First-principles data

Crystal & Symmetry & Theory & Formation energy [eV per atom] \\
\hline
orthorhombic Co2Fe3MnNi2 & C222 & PET-OMat-S (machine-learned potential) & 0.02 \\
A15 AuTi3 & - & HSE06 & -0.35 \\